Computed values

NiSi in P4/nmm was studied in DFT (r2SCAN), where its formation energy per atom equals -0.41 eV per atom. In experiments on NiSi (Pnma), the formation enthalpy is -20.6 kcal/mol (298 K).
lithium niobite (LiNbO₂) was studied in DFT (r2SCAN), where its formation energy per atom equals -2.55 eV per atom.